Simulation summary

[PBEsol] CdGa4P4Se [R3m, No. 160], -1% [0001] uniaxial strain (remark: doubtful): static permittivity = 13
[r2SCAN] In6WO12 [R-3], -3.6% uniaxial strain along [0001], other dimensions held: static permittivity = 33
[PBEsol] BaSrLuAsO6 [F-43m, No. 216]: static permittivity = 26
[r2SCAN+D3(BJ)] CaMg7O8 [P3m1]: static permittivity = 6
[r2SCAN] NaIrS2 [R3m, No. 160]: static permittivity = 12
[PBEsol] Ag2ZnSiSe4 [Pc, No. 7] (remark: doubtful): static permittivity = 11
[PBEsol] CdPb5Se6 [C2/m, No. 12] (remark: doubtful): static permittivity = 108
[PBEsol] KNaSnF6 [P312, No. 149], lattice parameters set to KNaTiF6 values: static permittivity = 5
[r2SCAN] ordered Cs0.5Li0.5I [P4/nmm, No. 129], +1.5% [001] uniaxial strain: static permittivity = 8
[PBEsol] Rb2ZnSnTe4 [I-42m] (remark: doubtful): static permittivity = 12
[r2SCAN+D3(BJ)] Sc2YGaN4 [R3m, No. 160], lattice parameters set to Sc2InGaN4 values: static permittivity = 40
[PBEsol] Lu2S3 [R-3]: static permittivity = 15